| Compound | Symmetry | Method | Result |
|---|---|---|---|
| Ba3Al2As4 | Pnma | r²SCAN+rVV10 | root-mean-square displacement of arsenic atoms along a at 298 K 0.102 Å; square root of the b-axis mean-square displacement of As at 298 K 0.102 Å; r.m.s. amplitude of thermal vibration of As along the c-axis at T = 298 K 0.098 Å |
| GaAlTeO6 | P42nm, no. 102 | r²SCAN | r.m.s. amplitude of thermal vibration of Ga along the c-axis at T = 298 K 0.049 Å; rms displacement of Ga perpendicular to c at 298 K 0.060 Å; r.m.s. amplitude of thermal vibration of Al along the c-axis at T = 298 K 0.051 Å; rms displacement of Al perpendicular to c at 298 K 0.060 Å; r.m.s. amplitude of thermal vibration of Te along the c-axis at T = 298 K 0.041 Å; rms displacement of Te perpendicular to c at 298 K 0.047 Å |